GaN(0001) with 0.75 ML Cl (three per four top-layer Ga atoms), one impact of a neutral 25 eV Ar atom, incident along the normal, aimed at a point 0.1 Å from the highest Ga atom, on a line that passes 1.78 Å from Cl 1.8 Å above the top and 1.85 Å from Cl 1.8 Å above the top, slab at 0 K, depths below the host's highest atom, negative above it by r2SCAN molecular dynamics (remark: the total energy wasn't well conserved; one trajectory, not a mean) -> gain in potential energy (at 41.8 fs) 10.87 eV, gain in potential energy (at 46.4 fs) 8.74 eV, gain in potential energy (at 138.4 fs) 14.59 eV, gain in potential energy (at 220.3 fs) 12.41 eV, gain in potential energy (at 270.8 fs) 12.10 eV, gain in potential energy (at 338.2 fs) 11.72 eV
amorphous In-Ga oxide (In:Ga = 1:5), Ga atom (bonded to 4 O; 3.61 Å from the defect) at an O vacancy (charge 0; the missing O was bonded to 1 In and 2 Ga; nearest metals Ga at 1.3 Å, Ga at 1.8 Å, In at 2.4 Å, Ga at 3.3 Å and Ga at 3.6 Å) by DFT-r2SCAN (remark: not checked against measurements; a learned potential made the glass; with the core hole its sign may differ) -> initial-state Ga 1s binding-energy shift (relative to its element's mean in the defect-free film) -0.04 eV, initial-state Ga 1s binding-energy shift (relative to the same atom without the defect) 0.00 eV
amorphous oxide of In and Zn in the atomic ratio 5:1, Zn atom (bonded to 5 O; 3.79 Å from the defect) at an O vacancy (charge +2; the missing O was bonded to 4 In; nearest metals In at 2.3 Å, In at 2.7 Å, In at 2.7 Å, In at 2.9 Å and In at 3.5 Å) by DFT-r2SCAN (remark: such values missed their lab check; a learned potential made the glass; includes a lasting rearrangement of the glass) -> quadrupole coupling C_Q of ⁶⁷Zn -16.5 MHz, field-gradient asymmetry η 0.71
reaction iPr-amd* → CH3CH(CH3)NC(CH3)NC(CH3)CH3* + H* on Al-terminated Ni2Al3(10-11), iPr-amd: N,N'-diisopropylacetamidinate by rev-vdW-DF2 (remark: this method missed its lab check) -> activation barrier from the adsorbed reactant 1.07 eV
CaF2 [Fm-3m], Be migration by the vacancy mechanism, path: the lowest for long-range travel, on Ca's site, paired with a vacancy of Ca, charge -2 by DFT-PBEsol (remark: not checked against measurements) -> lowest principal value of the saddle's elastic dipole less the ground state's orientation average (positive if it expands the crystal) -3.0 eV, middle principal value of the saddle's elastic dipole less the ground state's orientation average (positive if it expands the crystal) 5.0 eV, highest principal value of the saddle's elastic dipole less the ground state's orientation average (positive if it expands the crystal) 12.4 eV
vanadium nitride V2N [P-31m, No. 162], antimony diffusion via vacancies, on V's site, paired with a vacancy of V, rich limits set by the pure elements or spontaneous vacancies, ignoring other compounds by optB86b-vdW on r2SCAN geometries (remark: the same calculation in r2SCAN missed its lab check; diffusion in real samples may be far faster) -> activation energy of diffusion with equilibrium vacancies (V-rich) 4.86 eV, activation energy of diffusion with equilibrium vacancies (N-rich) 3.22 eV
short-circuited TiN(111)/Hf0.5Zr0.5O2(001)/TiN(111) capacitor with a polar Pca2_1 film and Ti-terminated electrodes, 8 cation planes thick, ordered alloy, rock-salt TiN strained to fit the film, abrupt single-domain model, polarization counted from cubic fluorite, with Al in place of the metal of the electrode's first plane at its top interface, polarized away from the top interface, at the interface that the polarization points away from by r2SCAN+rVV10 (remark: not checked against measurements; the film became distorted at an interface) -> distance from the film's outermost cations to the electrode's first plane 2.69 Å, buckling of the electrode's first plane 0.21 Å, Bader charge of the nearer half of the electrode 6.81 e/nm², mean Bader charge of the film's outermost O -1.56 e, greatest height of the film's O beyond its outermost cations 1.77 Å
quartz-type GeO2, complex formed by a nitrogen substitutional on oxygen and a hafnium substitutional on germanium, in its lowest form at each charge by DFT-r2SCAN (remark: the pair may not be bound; not checked against measurements) -> relaxation volume (charge -1, Fermi level at the valence band top) 18.1 Å³, relaxation volume (charge -1, Fermi level at the conduction band bottom) 11.4 Å³, slope of the formation energy with tensile biaxial strain in the (001) plane (charge -1, Fermi level at the valence band top) -72 meV/%, slope of the formation energy with tensile strain under uniaxial stress along [100] (charge -1, Fermi level at the valence band top, minimum over orientations) -54 meV/%, slope of the formation energy with tensile strain under uniaxial stress along [100] (charge -1, Fermi level at the valence band top, maximum over orientations) 12 meV/%
alpha-Al2O3, beryllium substitutional on aluminum, charge +1, spin 1, about C1 symmetry, nucleus: O with 3 Al at 1.81 to 1.86 Å, 2.63 Å from the atom with the most spin by PBEsol on HSE06 geometries -> isotropic ¹⁷O hyperfine coupling a -5.08 MHz, axial ¹⁷O hyperfine coupling b (A∥ = a + 2b) -7.61 MHz, quadrupole coupling eQVzz/h of ¹⁷O 2.43 MHz, net spin on the atom (in its Voronoi cell) 0.129 electrons
activated complex in the gas-phase protolytic reaction between WH(O)Cl3 and H2 that yields WH2(O)Cl2 and HCl, singlet path by ωB97X-V -> W-Cl distance (breaking bond) 2.62 Å, W-Cl Mayer bond order (breaking bond) 0.56, H-H distance (breaking bond) 0.95 Å, H-H Mayer bond order (breaking bond) 0.41, W-H distance (forming bond) 1.87 Å, W-H Mayer bond order (forming bond) 0.46
Pd2Al3 intermetallic [P-3m1, No. 164], freestanding [0001]-oriented nanowire, 0.82 nm in diameter,, 17 atoms per repeat, as Al10Pd7 by RPBE on rescaled r2SCAN geometries (remark: not checked against measurements) -> excess energy over the bulk crystal (0 K, surplus atoms referred to Pd metal) 0.624 eV/atom, excess energy per nominal surface area (0 K, surplus atoms referred to Pd metal) 1.25 J/m²
transition state for P penetration into the Al-terminated Al3Ti(110) surface, 1.4 P atoms/nm², between its most stable site on the surface and that up to 2.15 Å deep by rev-vdW-DF2 (remark: the saddle leads to a state with a displaced host atom) -> vibrational frequency of P in the fixed host (lower of two modes across the path) 277 cm⁻¹, vibrational frequency of P in the fixed host (higher of two modes across the path) 329 cm⁻¹
Nb on W's site in amorphous W36Si14N50, mean over sites by DFT-r2SCAN (remark: not checked against measurements; a learned potential made the glass; sites were chosen for an easy hop of the host's atom) -> binding energy to a neighbouring W vacancy (positive if they attract) 0.20 eV, barrier to hop into a neighbouring W vacancy 1.19 eV, activation energy of the vacancy hop relative to W's own (barrier difference less binding) -0.49 eV
m-HfO2, cadmium substitutional on hafnium, charge -1, spin 1/2, about C1 symmetry, nucleus: Cd with 7 O at 2.15 to 2.46 Å, part of the defect, 2.46 Å from the atom with the most spin by DFT-HSE06 (remark: this charge is never the stable one) -> net spin on the atom (in its Voronoi cell) 0.021 electrons, net s spin on the atom (in its PAW sphere) -0.006 electrons, net p spin on the atom (in its PAW sphere) -0.003 electrons, net d spin on the atom (in its PAW sphere) 0.027 electrons, net f spin on the atom (in its PAW sphere) 0.002 electrons
amorphous Ga-Zn oxide (Ga:Zn = 1:2), O atom (of a hydroxyl; neighbours Ga at 1.90 Å (which has 4 O), Zn at 2.04 Å (4 O), Zn at 2.26 Å (5 O); H at 1.011 Å; 1.01 Å from the defect) at interstitial H (charge +1; as a hydroxyl; nearest metals Zn at 2.3 Å, Zn at 2.5 Å, Ga at 2.6 Å, Zn at 2.8 Å and Zn at 2.9 Å), 1 eV broadening, energy scale calibrated to ZnO's measured peak by LAK with a full core hole on r2SCAN geometries (remark: such values missed their lab check; a learned potential made the glass) -> onset of the O K-edge absorption (where the cross-section reaches 0.25 Mb) 533.39 eV, centroid of the O K-edge absorption (over 528 to 548 eV) 539.77 eV, peak energy of the O K-edge absorption (1st of 2 peaks) 536.6 eV, peak energy of the O K-edge absorption (2nd of 2 peaks) 539.6 eV
AlH(N(CH3)2)2 adsorbed on Al/Cu-terminated θ-CuAl2(101) by rev-vdW-DF2 (remark: this method missed its lab check on binding energies) -> harmonic free energy of adsorption at 10 Pa (200 °C) -0.79 eV, harmonic free energy of adsorption at 10 Pa (300 °C) -0.48 eV, harmonic free energy of adsorption at 10 Pa (400 °C) -0.17 eV
gas-phase dissociation LaH(tBu)2⁻ (rearranged) → LaH(tBu) + tBu⁻ by ωB97M-V//ωB97X-D3(BJ) (remark: not checked against measurements) -> dissociation energy at 0 K 3.08 eV
ZrSiO4 [I41/amd], interstitial H next to interstitial H, charge +1, spin 1/2, about C1 symmetry, nucleus: O with 1 Si at 1.62 Å and 2 Zr at 2.22 to 2.25 Å, 2.25 Å from the atom with the most spin by DD-PBE0 on HSE06 geometries (remark: this charge is never the stable one) -> isotropic ¹⁷O hyperfine coupling a 4.94 MHz, axial ¹⁷O hyperfine coupling b (A∥ = a + 2b) -1.79 MHz, quadrupole coupling eQVzz/h of ¹⁷O 2.97 MHz, net spin on the atom (in its Voronoi cell) 0.033 electrons
bulk diffusion of Pt in Ru by RPBE (remark: the same calculation in r2SCAN missed its lab check) -> migration barrier of the pair of substitutional Pt and a vacancy on Ru sites 2.24 eV
the reaction Al(CH3)2* + WCl6* → Al(CH3)2Cl* + WCl5* on W(110) by r2SCAN+rVV10//rev-vdW-DF2 (remark: this method puts whole depositions too far uphill) -> reaction energy (each species adsorbed separately) -3.71 eV
reaction Rh(CH2CHCHCH2)(Cp)* → Rh(CH2CHCCH2)(Cp)* + H* on Rh(111) precovered with 10.2 O per nm², 1.57 nm² cell by r2SCAN+rVV10//rev-vdW-DF2 (remark: the same calculation in rev-vdW-DF2 missed its lab check on clean surfaces' barriers; any barrier to entering the layer is left out; the slab's lower magnetic state isn't used) -> energy of the transition state relative to the gas-phase reactant -0.76 eV
ordered Hf0.5Zr0.5O2 [Pc, No. 7], complex formed by a strontium substitutional on hafnium and a carbon substitutional on oxygen, polar orthorhombic phase, Hf and Zr in alternate (001) planes, charge -2, at a 4-fold site of O, C1 symmetry, atom: the defect's C, with 1 O, 2 Zr, 1 Hf and 1 Sr as neighbours by DFT-r2SCAN -> single-atom (Einstein) wavenumber (stiffest axis, with all other atoms held) 839 cm-1, single-atom (Einstein) wavenumber (middle axis, with all other atoms held) 579 cm-1, single-atom (Einstein) wavenumber (softest axis, with all other atoms held) 502 cm-1
α-cristobalite SiO2(101) with 4.9 single silanols per nm², reaction O-WF3(OH)2* + H2O → O-WF2(OH)3* + HF (co-reactant's ligand exchange; following O-H* + WF6 → O-WF5* + HF and then O-WF5* + H2O → O-WF4(OH)* + HF and then O-WF4(OH)* + H2O → O-WF3(OH)2* + HF; the grafted W is bonded to one O of the surface), 1.63 nm² cell by transition-state theory on rev-vdW-DF2//r2SCAN+rVV10 (remark: r2SCAN+rVV10 missed its lab check on barriers; a higher saddle may lie on the way; the products lie above the transition state) -> log10 of the rate of crossing the barrier in s⁻¹ (from the gas at 1 Torr, per free site, 100 °C) -2.3, log10 of the rate of crossing the barrier in s⁻¹ (from the gas at 1 Torr, per free site, 200 °C) -1.5, log10 of the rate of crossing the barrier in s⁻¹ (from the gas at 1 Torr, per free site, 300 °C) -1.0, log10 of the rate of crossing the barrier in s⁻¹ (from the gas at 1 Torr, per free site, 400 °C) -0.6, log10 of the rate constant of crossing the barrier in s⁻¹ (from the adsorbed state, 100 °C) -1.4, log10 of the rate constant of crossing the barrier in s⁻¹ (from the adsorbed state, 200 °C) 1.4
amorphous-phase Ga2O3, O atom (bonded to 3 Ga; 2.65 Å from the defect) at an O vacancy holding one H (charge -1; as H on metal; the missing O was bonded to 3 Ga; nearest metals Ga at 1.6 Å, Ga at 1.9 Å, Ga at 2.1 Å, Ga at 3.2 Å and Ga at 3.4 Å) by LAK on r2SCAN geometries (remark: such values missed their lab check; a learned potential made the glass; metals trap two of the electrons) -> quadrupole coupling C_Q of ¹⁷O 4.83 MHz